{"compound": "interstitial oxygen in the Σ5 (310)[001] symmetrical tilt grain boundary of face-centred cubic Cu", "system": "one O atom per 0.20 nm² of boundary, pulled along its normal at 0 K with the lateral lattice held, 40-site bicrystal 3.6 Å across at its narrowest with boundaries 12 Å apart, strain counted from the clean bicrystal's length, tension positive", "method": "DFT-PBEsol", "normal stress (at 15.75% strain) [GPa]": 11.6, "normal stress (at 16.5% strain) [GPa]": 11.1, "normal stress (at 18% strain) [GPa]": 11.3, "normal stress (at 21% strain) [GPa]": 12.2}
{"compound": "symmetric [11̄00]-tilt grain boundary on (112̄2) in hcp Ru", "system": "pulled along its normal at 0 K with the lateral lattice held, 44-site bicrystal 4.7 Å across at its narrowest with boundaries 13 Å apart, 450 eV cutoff, strain counted from the clean bicrystal's length, tension positive", "method": "DFT-PBEsol", "normal stress (at 13.5% strain) [GPa]": 40.3, "normal stress (at 15% strain) [GPa]": 40.3, "normal stress (at 18% strain) [GPa]": 40.3}